Calculated properties

Formula; Space group; Case; Method; Remark; Result
Sr2MgPoO6; C2/m; neutral Po-on-Sr antisite, 30-atom cell; DD-RSH-CAM; -; theoretical E_LUMO − E_HOMO 2.604 eV
Sn5Ge3Si4; P3m1; germanium-site oxygen (O_Ge) (next to 3 Ge and 1 Sn), 1 in 9; hybrid DFT (HSE06); -; theoretical E_LUMO − E_HOMO 0.000 eV
In7NP3As3; Imm2; -; sX-LDA; -; theoretical E_LUMO − E_HOMO 0.131 eV
La6P3As2Bi; C2/m; neutral Bi interstitial, 36-atom cell; DFT (r2SCAN); -; theoretical E_LUMO − E_HOMO 0.000 eV
Cs2Mn3Se4; Ibam; -; DFT-PBEsol; "not the ground state; doubtful: it relaxed to a cell whose proportions differ from the given one's by over 8%"; theoretical E_LUMO − E_HOMO 0.155 eV
ZrGe4SiN8; R3m; neutral vacancy on the nitrogen sublattice (V_N) (next to 3 Ge and 1 Si), 28-atom cell; DD-r²SCANH; -; "theoretical E_LUMO − E_HOMO 0.000 eV; maximum spin magnetic moment on a single atom 0.136 μB"
yttrium gold oxide (Y7AuO12); C2/c; far pair; r²SCAN+D3(BJ); -; theoretical E_LUMO − E_HOMO 0.685 eV
Cd2Sn2P3Sb; C2; -; DFT (LDA); -; theoretical E_LUMO − E_HOMO 0.042 eV
ordered In0.75Ga0.25As; P3m1; neutral antisite gallium on the indium sublattice (Ga_In) (site 2 of 3), 32-atom cell; DFT (r2SCAN); -; theoretical E_LUMO − E_HOMO 0.000 eV
ordered W0.25Mo0.75STe; P-6m2; sulfur-site bromine (Br_S) (next to 3 Mo), 1 in 16; DFT (LDA); -; theoretical E_LUMO − E_HOMO 0.000 eV
Ge2Si3; Imma; -; GFN1-xTB (tight binding); -; theoretical E_LUMO − E_HOMO 0.119 eV
MgZn3S2Te2; P3m1; neutral Te vacancy (site 2 of 4), 48-atom cell; DFT-PBEsol; -; theoretical E_LUMO − E_HOMO 0.116 eV